DFT results

Q: What does PBEsol+D3 give for the (100) surface of Ba2CaB2S6 [C2/m] (9.9 Å film)?
A: The valence band maximum below the vacuum level is 4.21 eV.